Computed values

Formula & Space group & Case & Theory & Remark & Result \\
\hline
nitrogen ingress at the (111) face of copper & - & 2.0 N/nm², most stable site at depth ≤ 2.15 Å → most stable site at 2.15–4.3 Å depth & r2SCAN+rVV10 + harmonic transition-state theory on rescaled rev-vdW-DF2 geometries and vibrations & - & rate constant at 200 °C expressed as log₁₀(k/s⁻¹) -7.4; rate constant at 300 °C expressed as log₁₀(k/s⁻¹) -3.9; rate constant at 400 °C expressed as log₁₀(k/s⁻¹) -1.4 \\
a-Si3N4 surface at coverages of 4.3 nm⁻² for NH2 and 4.3 nm⁻² for NH & - & etch step (*N)3Si(OH) + H2O(g) → (*N)2Si(OH)2 + *NH (H2O breaking the Si-N back bond, with a neighbouring group of the surface as the proton's relay), Si site with initial bond lengths Si-O 1.65 Å and Si-N 1.74, 1.75, 1.77 Å, breaking the 1.75 Å bond, 1.16 nm² cell & HSE06-D3(BJ)//r2SCAN+rVV10 & r2SCAN+rVV10 missed its lab check on barriers; its edge-sharing tetrahedra may be unusually reactive; one patch of a glass that a learned potential made; one site of one small amorphous model; the surface is metastable, as it has a lower form & intrinsic activation barrier (referenced to the adsorbed reactants) 2.25 eV; transition state energy ETS referenced to the free reactants 1.69 eV; activation energy of the reverse reaction 2.28 eV \\
aluminium nitride & - & B_i, defects of charge +1 at 1×10²⁰ cm⁻³, no scattering by free electrons or holes, mean over crystal directions & PBEsol (partly with r2SCAN force constants) + T-matrix and Boltzmann transport & the same calculation in r2SCAN missed its lab check on dopants that give free carriers; the defect's scattering is probably a little low & κ_lat(200 K) 215 W m⁻¹ K⁻¹; κ_lat(400 K) 110 W m⁻¹ K⁻¹; κ_lat(600 K) 77.1 W m⁻¹ K⁻¹ \\
4H-carborundum & P63mc & C_Si, 4H polytype, charge 0, on the Si site with 4 C at 1.88 to 1.89 Å, atom: Si with 4 C at 1.88 Å, 5.1 Å from the defect & r2SCAN ΔSCF & such values missed their lab check; the frozen core may make Si's shifts 10 to 20% too large & Si 2p binding energy shift with respect to the corresponding site in the pristine bulk -0.05 eV; Si 2p BE shift referenced to the mean over Si sites in the pristine host -0.07 eV; Si 2p initial-state CLS vs. the equivalent site in defect-free bulk -0.06 eV; final-state term of the Si 2p CLS (referenced to the equivalent site in the defect-free bulk) 0.01 eV \\
Ru(0001), with a quarter layer of O in hcp hollows (2×2) & - & Cl atom (bonded to Hf, and to Ru of the surface; one of 2 alike) of intact adsorbed HfCl4, coverage 0.99 per nm² & RPBE ΔSCF on r2SCAN+rVV10 geometries & its lab check passed, but had no case like this & Cl 2p3/2 binding energy (referenced to the Fermi level, calibrated to one measured line) 198.63 eV \\
F-bearing a-HfO2 + 6.7 HF(ads)/nm² in a rearranged geometry & - & reaction HF(g) → HF(surface, split or whole), cell area 1.20 nm² & HSE06//r2SCAN+rVV10 & not checked against measurements; a rebuilt layer, which a real surface needn't reach; one patch of a glass that a learned potential made & average reaction energy from zero to this coverage -1.02 eV; mean energy of reaction for raising the coverage from 5.0 per nm² to this value -0.96 eV \\
the reaction NO* → N* + O* on Si-terminated C54-TiSi2(111) & - & - & rev-vdW-DF2 & not checked against measurements & ΔE of reaction with adsorbates at infinite separation -3.05 eV \\
ferroelectric LiTaO3 & R3c & F on O's site & r2SCAN with HSE06 band edges & a further charge may be stable; this method missed its lab check & highest thermodynamically stable charge state 1 e; lowest stable charge state 0.00 e \\
Ir & Fm-3m & (301) surface, unreconstructed, vicinal to (100) & RPBE on rescaled PBEsol geometries & not checked against measurements & E_surf 2.78 J/m2 \\
La4C2Br5 & Immm & structure optimized with r2SCAN, axes chosen so that c > b > a & r2SCAN + SOC & without dispersion, so weakly bound layers or chains may lie too far apart & ballistic conductance per unit area across the (111) plane 0.172 ×10¹⁵ S/m² \\
an interstitial O2 molecule in amorphous In-Ga oxide (In:Ga = 1:1) & - & at a site beside a void where it rests at charge 0 as a triplet O2 molecule, with O bonded to no metal, and O bonded to no metal & HISS & a learned potential made the glass; not checked against measurements, and a related check on crystals missed; one site in one model; includes a lasting rearrangement of the glass & (0/-2) defect level below the bottom of the conduction band 1.14 eV; (-1/-2) defect level below the bottom of the conduction band 1.40 eV \\
α-quartz SiO2 & P3221 & Se on O's site, net spin 2 μB at charge +2 and 1 μB at charge +1, in a metastable form at charge +1 & HISS & the spin is unsure; such values missed their lab check & emission FWHM at 0 K for electron capture in charge state +2 0.58 eV; emission FWHM at 0 K for hole capture in charge state +1 0.57 eV \\
a free-standing (111) film of 5 cation layers cut from polar orthorhombic (Pca21) Hf0.5Zr0.5O2 & - & polar axis c, Hf and Zr in alternate planes, with 1 × (F⁻ added on the positive face and H⁺ added on the negative face) per 45 Å² cell & r2SCAN+rVV10 & not checked against measurements & vertical distance from cation layer 1 to cation layer 2, counted from the surface with positive bound charge 2.955 Å; vertical distance from cation layer 2 to cation layer 3, counted from the surface with positive bound charge 2.943 Å; vertical distance from cation layer 3 to cation layer 4, counted from the surface with positive bound charge 2.951 Å; vertical distance from cation layer 4 to cation layer 5, counted from the surface with positive bound charge 2.937 Å \\
silyl-transfer reaction TaI5 + SiH2Cl2 → Ta(SiHCl2)I4 + HI in the gas phase & - & - & ωB97X-D3(BJ) & - & reacting Ta-I bond length in reactant 1 2.61 Å; MBO of the reacting Ta–I bond in reactant 1 1.26; Ta partial charge in the first reactant (Hirshfeld scheme) 0.34 e; second reactant's reacting H–Si bond length 1.47 Å; H-Si Mayer BO (reacting bond, reactant 2) 0.94 \\
wurtzite GaN & P63mc & Ba on Ga's site, charge -1, no free-carrier scattering, 1e20 defects/cm³, averaged over directions & HSE06 (partly with r2SCAN force constants) + T-matrix and Boltzmann transport & the same calculation in r2SCAN missed its lab check on dopants that give free carriers; the defect's scattering is probably a little low; from a small supercell, whose images affect the defect strongly & phonon thermal conductivity at 300 K with defect-induced force-constant changes but no mass difference 95.8 W m⁻¹ K⁻¹ \\
C–La pair (neutral atoms, isolated) & - & lowest electronic state found, head-on collision, vs. center-of-mass energy & scalar-relativistic r2SCAN & not checked against measurements; r2SCAN's free La atom has a configuration that isn't the lowest in CCSD(T) & distance of closest approach r0 at E = 1 eV 1.431 Å; distance of closest approach r0 at E = 3 eV 1.384 Å; distance of closest approach r0 at E = 10 eV 1.274 Å; distance of closest approach r0 at E = 30 eV 1.113 Å; distance of closest approach r0 at E = 100 eV 0.882 Å \\
gas-phase dissociative electron attachment e⁻ + ZrF3(NMe2) → ZrF3 + NMe2⁻ & - & - & PBE0-D3(BJ)//ωB97X-D3(BJ) & not checked against measurements & 0 K thermochemical threshold energy 3.36 eV \\
elementary step RuCl3* + * → RuCl2* + Cl* on RuAl(100) with Al termination & - & - & harmonic transition-state theory on rev-vdW-DF2 & this method missed its lab check on barriers & log₁₀(k_−1/s⁻¹), reverse step, per site with θ = 1 for each reacting adsorbate, T = 300 °C 6.8 \\
gas-phase dissociative ionization e⁻ + SnMe2Et → SnMeEt⁺ + CH3 + 2 e⁻ & - & - & ωB97M-V//ωB97X-D3(BJ) & not checked against measurements & 0 K thermochemical threshold energy 9.18 eV \\
the product complex of the gas-phase protolysis Mo(CH2CHCH2)Cp(CO)2 + HCOOH → Mo(CH2CHCH2)(HCOO)(CO)2 + CpH & - & singlet & PBE0-D3(BJ)//ωB97X-D3(BJ) & not checked against measurements & H(298 K) − ΣH(free reactants, 298 K) 58.2 kJ mol⁻¹ \\
elemental silicon & - & Mn_Si, lowest formation energy configuration for each q & HSE06 & - & relaxation volume for q = -2, EF at the VBM 7.0 Å3; relaxation volume of the defect with charge -2, electron chemical potential at the CBM 12.7 Å3; biaxial strain coefficient of the formation energy ((001) plane, tensile strain positive) in charge state -2, Fermi energy at the valence-band maximum -54 meV/%; rate of change of formation energy with axial tensile strain, stress applied along [110] only, charge -2, electron chemical potential at the valence band maximum -25 meV/% \\
free-standing wurtzite (P6_3mc) ZnO(0001) slab with 4 cation layers & - & (2×2) cell, OH⁻(ads) on the (+) face, H⁺(ads) on the (−) face, 2 of each per 36 Å² & r2SCAN+rVV10 & not checked against measurements; rough, as the bare film leaves this phase & reaction energy relative to the bare film per pair of charges added to the surfaces, with uptake of H2O (negative if favorable) -1.796 eV \\
H2O2 adsorbed on fluorinated β-Ga2O3(010), with 2.9 terminal F and 8.7 bridging F per nm² & - & coverage 0.73 per nm², intact & ωB97M-V//r2SCAN+rVV10 & not checked against measurements; the surface is metastable, as it has a lower form; a bond of the surface opens & E_slab+ads − E_slab − E_ads,free -1.46 eV \\
amorphous In-Ga-O with In:Ga = 3:1 & - & O atom (bonded to 2 In and 1 Ga; 2.90 Å from the defect) at interstitial H (charge +1; as a hydroxyl; nearest metals Ga at 2.5 Å, In at 2.7 Å, Ga at 2.9 Å, Ga at 3.2 Å and In at 3.2 Å) & r2SCAN & such values missed their lab check; a learned potential made the glass & ¹⁷O quadrupole coupling C_Q (eQV_zz/h) 4.93 MHz; electric field gradient asymmetry parameter 0.56 \\
thermal atomic layer deposition of rhodium on Rh(111) using Rh(EtCp)(cod) followed by O2 and then NH3 & - & doses: 10 Pa for 2 s then 100 Pa for 10 s then 100 Pa for 10 s, with 5 s purges, cod: 1,5-cyclooctadiene & a mean-field microkinetic model on r2SCAN+rVV10//rev-vdW-DF2 (worse than guessing on published processes) & this model missed its lab check; depends on steps whose barriers are unknown; the model has no sink for the precursor's carbon, so any that stays limits growth; the slab's lower magnetic state isn't used; self-limited growth & net Rh deposition per ALD cycle at 300 °C 1.4 atoms/nm²; net Rh deposition per ALD cycle at 400 °C 1.4 atoms/nm² \\
trinickel silicide & Pm-3m & jump of one matrix nickel atom into an adjacent vacant nickel site, jump distance 2.45 Å, fractional displacement (0.5, 0, 0.5) & r2SCAN + a wind-force scattering model & this method missed its lab check; may be far off, as the crystal has few carriers; rough, as the atom's moment jumps along the path; rough, as its electronic state may switch along the path; not relaxed in its magnetic state; its sign is often wrong in transition metals & electron-wind parameter K = ρZ_wind for I ∥ jump vector, counted negative when the wind drives the atom along the electron flow -61 μΩ·cm \\
bare W(110) slab & - & reaction HfCp(NMe2)3 → C11H22HfN3* + H* (by C-H scission; HfCp(NMe2)3 = (cyclopentadienyl)tris(dimethylamido)hafnium) at a full inhibitor layer of butanoic acid (bound by nPrCOOH → C4H7O* + O* + ½ H2; 4.0 per nm²), less one molecule per cell,, supercell area of 1.48 nm² & optB88-vdW//r2SCAN+rVV10 & not checked against measurements & ΔETS (vs. separated reactants) -0.78 eV; ΔE‡ (from the adsorbed state) 0.79 eV; change in transition-state energy due to the inhibitor (inhibited − uninhibited, most favorable site on each) 1.74 eV; final-state energy with products adsorbed, relative to reactants at infinite separation -1.62 eV \\
Ca–Pb pair (neutral atoms, isolated) & - & lowest-energy electronic solution found, classical scattering integral over the repulsive part of the pair potential, energy as ECM & scalar-relativistic Hartree-Fock & not checked against measurements & MTCS at 100 eV 5.21 Å²; MTCS at 300 eV 3.08 Å²; MTCS at 1000 eV 1.62 Å²; MTCS at 3000 eV 0.843 Å² \\
HfO2 (polar orthorhombic Pca2₁) doped with Y on 6.25% of the cation sublattice and charge-balanced by vacancies on 1.56% of O sites & - & (111) film with εxx = εyy = -3% in the film plane, one quasirandom Hf30Y2O63 supercell, monodomain, index 1 for the long axis, index 3 for the polarization direction relative to fluorite & r2SCAN+rVV10 & not checked against measurements & elastic stiffness constant C44 93 GPa; elastic stiffness constant C55 93 GPa; elastic stiffness constant C66 134 GPa \\
clean (110) surface of molybdenum in comparison with amorphous Ta2O5 bearing 4.7 OH per square nanometer & - & initial uptake of MoCl5 after the inhibitor aniline (100 Pa; a full layer wherever it stays), precursor partial pressure 10 Pa & transition-state theory on rev-vdW-DF2//r2SCAN+rVV10 (no better than guessing on published processes) & this method missed its lab check on sticking probabilities; first steps on ideal surfaces, not a film's selectivity; one patch of a glass that a learned potential made; the limits are for a further step that takes 1 s or no time; the slab has a lower form; this approach missed its lab check on selectivity; uptake on Ta2O5 is rough & log10 uptake-rate ratio, Mo(110) over Ta2O5, at 250 °C (lower bound) 2.9; log10 uptake-rate ratio, Mo(110) over Ta2O5, at 400 °C (lower bound) 2.0; log10 uptake-rate ratio, Mo(110) over Ta2O5, at 550 °C (lower bound) 1.4; log10(uptake rate on Mo(110) / uptake rate on Ta2O5) at 250 °C, upper limit 16.3; log10(uptake rate on Mo(110) / uptake rate on Ta2O5) at 400 °C, upper limit 13.1; log10(uptake rate on Mo(110) / uptake rate on Ta2O5) at 550 °C, upper limit 12.9 \\
the reaction SiBr2Cl2* → SiBr2Cl* + Cl* on Si-terminated hexagonal MoSi2(10-11) & - & - & harmonic transition-state theory on r2SCAN+rVV10//rev-vdW-DF2 & the same calculation in rev-vdW-DF2 missed its lab check on barriers; the surface itself rearranges & log₁₀(k_−1/s⁻¹), reverse step, per site with θ = 1 for each reacting adsorbate, T = 300 °C -3.9 \\
gaseous (CH3)3CNCHCNC(CH3)3 & - & - & ωB97M-V//ωB97X-D3(BJ) & not checked against measurements & adiabatic electron affinity 1.11 eV \\